Simulation summary

formula  space group  case  method  volume [Å³ per atom]
InLuSe2  R-3m  -  r2SCAN+rVV10  27
Heusler AlTiNi2  -  -  DFT-PBEsol  12
BiCa2Cl  R-3m  -  r2SCAN+rVV10  30
Bi2Fe  Pnnm  no spin  DFT-r2SCAN  23